crystal, space group, method, result
FeRh2Ir2, Immm, DFT (r2SCAN), elastic constant C11 513 GPa; elastic constant C12 197 GPa; elastic constant C13 134 GPa; elastic constant C22 424 GPa; elastic constant C23 222 GPa; elastic constant C33 511 GPa
monoclinic Sc4SiSe2S, P2/m, DFT (r2SCAN), mean Bader atomic volume of scandium 11.3 Å3; mean Bader atomic volume of silicon 29.1 Å3; mean Bader atomic volume of selenium 29.3 Å3; mean Bader atomic volume of sulfur 25.9 Å3
tetragonal HfZrRhZn, P4mm, DFT (r2SCAN), imaginary part of the interband dielectric function at 3 eV 10; imaginary part of the interband dielectric function at 5 eV 11
orthorhombic Er2NiSn6, Cmmm, DFT (r2SCAN), cell volume per atom 23.7 Å³ per atom
cubic K2PuHfO6, Fm-3m, r2SCAN+U, Hf 5d orbital occupancy per atom 1.7; occupied Hf 5d band center relative to the valence band maximum -3.53 eV; O 2p orbital occupancy per atom 4.7; occupied O 2p band center relative to the valence band maximum -2.59 eV
rhombohedral Pt2Au3, R-3m, DFT (r2SCAN), electronic density of states N(E_F) with SO coupling 0.57 per eV per atom
monoclinic ordered LaGe0.25Si0.75, Cm, DFT (r2SCAN), calculated E_gap 0.00 eV
monoclinic PdAgZn4, C2/m, DFT (r2SCAN), mean Bader atomic volume of palladium 17.5 Å3; mean Bader atomic volume of silver 17.4 Å3; mean Bader atomic volume of zinc 13.0 Å3
hexagonal Y3PtAg2In3, P-62m, DFT (r2SCAN), elastic constant C11 141 GPa; elastic constant C12 55.5 GPa; elastic constant C13 73.5 GPa; elastic constant C33 99.6 GPa; elastic constant C44 55.3 GPa
orthorhombic LaNi2Zn, Pmmn, DFT (r2SCAN), optical absorption per unit volume of a small spherical particle in water between 400 and 700 nm 17 μm²/μm³; optical absorption per unit volume of a small spherical particle in water between 700 and 1350 nm 4.4 μm²/μm³
scheelite-type PrAsO4, -, DFT (r2SCAN), mean Bader atomic volume of praseodymium 16.4 Å3; mean Bader atomic volume of arsenic 7.0 Å3; mean Bader atomic volume of oxygen 13.6 Å3
orthorhombic WNiRhPt3, Cmcm, DFT (r2SCAN), total magnetic moment per atom 0.00 μB per atom
Sc3FeGa3Ge2, P-62m, DFT (r2SCAN), elastic constant C11 171 GPa; elastic constant C12 52.1 GPa; elastic constant C13 62.4 GPa; elastic constant C33 195 GPa; elastic constant C44 85.5 GPa
Fr6PoO6, R-3, r2SCAN+rVV10, abs(C_Q) for O 7.79 MHz; highest O NQR frequency 2.34 MHz
orthorhombic LaTc4Ge2, Cmmm, DFT (r2SCAN), avg. Bader charge (La) 1.55 e; avg. Bader charge (Tc) -0.04 e; avg. Bader charge (Ge) -0.69 e
hexagonal TmCuAl, P-62m, DFT (r2SCAN), free-carrier plasma frequency 4.16 eV; square root of the mean-square Fermi velocity 4.60 ×10⁵ m/s; ρ_0λ product 13.8 ×10⁻¹⁶ Ω m²; lowest Drude plasma frequency 3.83 eV; ħω_p (max) 4.77 eV; ρλ product along the best axis 10.8 ×10⁻¹⁶ Ω m²
Sc6AsSe3, P21/m, DFT (r2SCAN), avg. Bader charge (Sc) 1.22 e; avg. Bader charge (As) -2.12 e; avg. Bader charge (Se) -1.73 e
tetragonal Ba5O4, I4/m, r2SCAN+rVV10, avg. Bader charge (Ba) 1.19 e; avg. Bader charge (O) -1.49 e
tetragonal Y2Pt4CuSb3, P-4m2, DFT (r2SCAN), bare conduction-electron plasma energy E_p 3.87 eV; unscreened plasma energy (minimum over polarisation directions) 3.05 eV; ħω of the lowest plasmon 14.78 eV; solar absorptance at zero transmittance 47 %; fraction of daylight transmitted by a 10-nm-thick film 33 %; hyperbolic window width 0.00 eV
CsK3S2, P-4m2, r2SCAN+rVV10, in-plane electron effective mass m*_ab 0.38 m0; m_e* along c 0.39 m0
tetragonal Mg5In4Bi, P4/mmm, DFT (r2SCAN), d_NN(Mg–In) 3.13 Å; d_NN(Mg–Bi) 3.21 Å
hexagonal LaPd3Bi3, P6_3/m, r2SCAN+rVV10, Fermi-level density of states 0.64 per eV per atom
tetragonal YMn2Si2C, P4/mmm, DFT (r2SCAN), imaginary part of the interband dielectric function at 3 eV 12; imaginary part of the interband dielectric function at 5 eV 11
RbNa7Co2O6, C2/m, r2SCAN+U, elastic constant C46 2.6 GPa